First-principles data

LAK on r2SCAN geometries gives an O atom (bonded to 2 In and 1 Ga; 3.78 Å from the defect) at an O vacancy holding two H (charge 0; as two H on metals; the missing O was bonded to 2 In, 1 Ga and 1 Zn; nearest metals Zn at 1.7 Å, Ga at 2.0 Å, In at 2.8 Å, In at 2.8 Å and In at 3.2 Å) in amorphous InGaZnO_x (In/Ga/Zn molar ratio 3/2/1) (remark: such values missed their lab check; a learned potential made the glass; includes a lasting rearrangement of the glass) a C_Q (e²qQ/h) of ¹⁷O of 3.45 MHz.
RPBE predicts that Mo(110)-supported Re3 cluster (lowest-energy structure found, unreacted with the surface) (remark: the same calculation in r2SCAN+rVV10 missed its lab check) has an E<sub>b</sub> = [n E<sub>adatom</sub>/slab − E<sub>cluster</sub>/slab − (n − 1) E<sub>slab</sub>]/n of 0.15 eV, a detachment energy of one atom to an isolated adatom of 0.40 eV, an energy per atom above the bulk-metal reference of 1.02 eV and a per-atom atomisation energy of the adsorbed cluster into gas-phase atoms, leaving the clean slab of 6.02 eV.
r2SCAN on HSE06 geometries gives Zr on Y's site in cubic Y2O3 (space group Ia-3) (charge 0, spin 1/2, on the Y site with 6 O at a mean 2.28 Å, about C3 symmetry, nucleus: Zr with 6 O at 2.17 to 2.25 Å, part of the defect and with the most spin) (remark: hardly checked against measurements for such a metal; the orbital term is left out, and may be large; the isotropic part lacks core polarization; in a test radical the isotropic part was over 25% off the all-electron value) a b(⁹¹Zr) (axial hf coupling, A∥ = a + 2b) of -8.14 MHz.
r2SCAN+rVV10//rev-vdW-DF2 gives C_ad on the Si-terminated NbSi<sub>2</sub>(10-12) slab already carrying 11.7 O adatoms per nm² (simulation cell of 1.53 nm² in the surface plane) (remark: the same calculation in rev-vdW-DF2 missed its lab check on clean surfaces; the surface itself rearranges; the layer has a lower arrangement that the search missed; may include a further rebuilding of the surface) a formation energy ΔE<sub>f</sub> with respect to gaseous CH<sub>4</sub> and H<sub>2</sub> of 2.10 eV and a ΔΔE_ads vs. clean surface (positive = weaker binding) of 0.09 eV.
r2SCAN+rVV10 gives the reaction SiH2Cl2(g) → SiH2Cl* + Cl* (dissociative adsorption; SiH2Cl goes to the Ga adatom and Cl to the Ga rest atom) at an adatom and the nearest rest atom (bare Ga and bare Ga) on clean GaN(0001)-2×2 with Ga adatoms (1.05 nm² cell) a transition-state Bader charge of the reacting Si atom of 2.57 e and a transition-state Bader charge of the reacting Cl atom of -0.75 e.
optB88-vdW//rev-vdW-DF2 gives atomic H adsorbed on Ru(0001) precovered with 12.6 Si per nm² (1.59 nm² cell) (remark: the same calculation in rev-vdW-DF2 missed its lab check on clean surfaces; an adsorbed state may be short-lived; the layer has a lower arrangement that the search missed; the search may have missed a lower arrangement of the layer; the clean surface's cell may differ in width) a ΔΔE_ads vs. clean surface (positive = weaker binding) of 0.00 eV.
HSE06 gives a Hf substitutional on Zr adjacent to a N substitutional on O in monoclinic ZrO<sub>2</sub> (charge +2, spin 1/2, on the O site with 3 Zr at a mean 2.09 Å, about C1 symmetry, nucleus: Zr with 7 O at 2.03 to 2.29 Å, 3.12 Å from the atom with the most spin) a quadrupolar coupling constant of ⁹¹Zr of -34.7 MHz, a η of 0.72, a site spin magnetisation (Voronoi-cell integration) of 0.011 electrons, a s-projected spin magnetization within the atom's PAW sphere of 0.003 electrons, a p-orbital spin population in the atom's PAW sphere of 0.001 electrons and an atomic d spin population ρ<sub>d</sub> (PAW sphere) of 0.006 electrons.
r2SCAN with a full core hole predicts that an O atom (neighbours Ga at 1.92 Å (which has 6 O), In at 2.13 Å (6 O), In at 2.20 Å (6 O), In at 2.23 Å (5 O)) in indium gallium oxide (amorphous, 3 In per 1 Ga) (no defects, quench #6, broadening = 1 eV, energy calibrated to expt. ZnO peak) (remark: not checked against measurements; a learned potential made the glass) has a cross section at the 1st of 4 maxima in the O K-edge NEXAFS spectrum of 0.65 Mb, an O K-edge absorption cross section at the 2nd of 4 peaks of 0.80 Mb, an oxygen K-edge X-ray absorption cross section at peak 3 of 4 of 0.75 Mb and an O K-edge absorption cross section at the 4th of 4 peaks of 0.86 Mb.